Simulation summary

1. Cd6STe5 (space group C222): DFT (PBEsol) enthalpy of formation -0.4 eV per atom
2. Ag2ScF5 (silver scandium fluoride) (space group Immm): DFT-LDA (remark: doubtful: it includes the strain energy of another functional's geometry) enthalpy of formation -2.5 eV per atom
3. In3LiP2Se2 (space group P-4m2): MACE-MPA-0 (machine-learned potential) enthalpy of formation -0.6 eV per atom
4. stannite-type Cu2HgSnTe4: MACE-MPA-0 (machine-learned potential) enthalpy of formation -0.2 eV per atom
5. B2CS (space group I-42d): DFT-LDA enthalpy of formation -0.3 eV per atom
6. Cu2GeMgSe3Te (space group Cm): DFT-LDA (remark: doubtful: it includes the strain energy of another functional's geometry) enthalpy of formation -0.4 eV per atom
7. Ta2WMoP4 (tantalum tungsten molybdenum phosphide) (space group Pmm2): r2SCAN meta-GGA enthalpy of formation -0.8 eV per atom
8. I2OS (space group P21/m): PBEsol+D3 enthalpy of formation -0.6 eV per atom
9. Z phase (CrNTa): r2SCAN-L enthalpy of formation -0.8 eV per atom
10. KNaLiAs (space group R3m): DFT (PBEsol) enthalpy of formation -0.4 eV per atom
11. Se3Te5Ti2W2 (space group Pm): optB88-vdW enthalpy of formation -0.5 eV per atom
12. KNaLi2Se2 (potassium sodium lithium selenide) (space group P4mm): HSE06 hybrid DFT enthalpy of formation -1.3 eV per atom
13. CuAgCdSnS4 (space group I-4): DFT (PBEsol) enthalpy of formation -0.4 eV per atom
14. V2MoAu intermetallic (space group P4/mmm): PET-OMAD-S (machine-learned potential) enthalpy of formation -0.1 eV per atom
15. CaISeTl (space group R3m): RPA@r2SCAN enthalpy of formation -1.5 eV per atom
16. CaVNiAs2 (calcium vanadium nickel arsenide) (space group I-4m2): MACE-MPA-0 (machine-learned potential) enthalpy of formation -0.7 eV per atom
17. BrCd2Cl5Li2 (space group P1): DFT (PBEsol) enthalpy of formation -1.4 eV per atom
18. Ba2ZrTiS6 (barium zirconium titanium sulfide) (space group Fm-3m): MACE-MPA-0 (machine-learned potential) enthalpy of formation -1.7 eV per atom
19. Sn4MgS5 (tin magnesium sulfide) (space group R-3m): optB86b-vdW (remark: doubtful: it includes the strain energy of another functional's geometry) enthalpy of formation -0.8 eV per atom
20. Cs2Li2TiTe4 (cesium lithium titanium telluride) (space group C222): DFT-LDA (remark: doubtful: it includes the strain energy of another functional's geometry) enthalpy of formation -1.0 eV per atom
21. AsGa7P6 (space group R3m): r2SCAN meta-GGA enthalpy of formation -0.5 eV per atom
22. TaNb2W3 (space group Amm2): HSE06 hybrid DFT enthalpy of formation -0.1 eV per atom
23. La3AuZn2 (space group P4/mmm): r2SCAN meta-GGA enthalpy of formation -0.5 eV per atom
24. Zr3Mn3Co3SiGe2 (space group Imm2): MACE-MPA-0 (machine-learned potential) enthalpy of formation -0.3 eV per atom